Simulation summary

Cd3PI3 [Pm] by TASK -> calculated direct–fundamental bandgap difference (TASK) 0.00 eV
NbI4 [Cmc2_1] by TASK -> calculated direct–fundamental bandgap difference (TASK) 0.01 eV
wolframite InTaO4 [P2/c] by TASK -> calculated direct–fundamental bandgap difference (TASK) 0.20 eV
Ca10(PO4)6Se [P-3] by TASK -> calculated direct–fundamental bandgap difference (TASK) 0.00 eV
BaZnOTe [Cmcm] by TASK -> calculated direct–fundamental bandgap difference (TASK) 0.07 eV
ordered Mg0.25Cd0.25Zn0.5Te [I-42m] by TASK -> calculated direct–fundamental bandgap difference (TASK) 0.00 eV
ZnInSbSe [R3m] by TASK -> calculated direct–fundamental bandgap difference (TASK) 0.00 eV
α-V2O5 by TASK -> calculated direct–fundamental bandgap difference (TASK) 0.29 eV
ordered Mg0.25Cd0.25Zn0.5S [I-42m] by TASK -> calculated direct–fundamental bandgap difference (TASK) 0.00 eV
Li2W2O7 [P-1] by TASK -> calculated direct–fundamental bandgap difference (TASK) 0.06 eV
AuInSe2 [I-42m] by TASK -> calculated direct–fundamental bandgap difference (TASK) 0.16 eV
Dy2ZrS5 [Pnma] by TASK (remark: 4f levels left out) -> calculated direct–fundamental bandgap difference (TASK) 0.00 eV
K2WO4 [C2/m] by TASK -> calculated direct–fundamental bandgap difference (TASK) 0.14 eV
ZnIn2GeN4 [Pc] by TASK -> calculated direct–fundamental bandgap difference (TASK) 0.00 eV
ZnAlAsS [I2_12_12_1] by TASK -> calculated direct–fundamental bandgap difference (TASK) 0.00 eV
1T-ZrS2 [P-3m1] by TASK -> calculated direct–fundamental bandgap difference (TASK) 0.60 eV
Sb3O4F [P2/c] by TASK -> calculated direct–fundamental bandgap difference (TASK) 0.23 eV
ScInTe3 [R3m] by TASK -> calculated direct–fundamental bandgap difference (TASK) 0.20 eV
Ca2InPN4 [Pmn21] by TASK -> calculated direct–fundamental bandgap difference (TASK) 0.00 eV
Cu2ZnSiSe2S2 [Pmn21] by TASK -> calculated direct–fundamental bandgap difference (TASK) 0.00 eV
CaHo2ZrN4 [Fmm2] by TASK (remark: 4f levels left out) -> calculated direct–fundamental bandgap difference (TASK) 0.00 eV
K2CdSiO4 [Pca2_1] by TASK -> calculated direct–fundamental bandgap difference (TASK) 0.08 eV
Ra3TiTa4O15 [Pc] by TASK -> calculated direct–fundamental bandgap difference (TASK) 0.32 eV
anorpiment (As2S3) [P-1] by TASK -> calculated direct–fundamental bandgap difference (TASK) 0.22 eV
dolomite-type MgSn(BO3)2 by TASK -> calculated direct–fundamental bandgap difference (TASK) 0.13 eV
Be2C [Fm-3m] by TASK -> calculated direct–fundamental bandgap difference (TASK) 3.82 eV
Ho2CdS4 [Fd-3m] by TASK (remark: 4f levels left out) -> calculated direct–fundamental bandgap difference (TASK) 0.00 eV
In2TiO5 [Pnma] by TASK -> calculated direct–fundamental bandgap difference (TASK) 0.02 eV
CdI2-type SnSe2 by TASK -> calculated direct–fundamental bandgap difference (TASK) 0.55 eV
Sr2GeO4 [P2_1/c] by TASK -> calculated direct–fundamental bandgap difference (TASK) 0.00 eV
stannite Cu2ZnSiS4 [I-42m] by TASK -> calculated direct–fundamental bandgap difference (TASK) 0.00 eV
CdAlAsSe [Pca21] by TASK -> calculated direct–fundamental bandgap difference (TASK) 0.00 eV